formula, symmetry, method, calculated energy band gap [eV]
Sr2HfSnO6, Fm-3m, PBEsol+U, 3.89
Fe3Ni3Cd2C2, P4mm, PBE, 0.00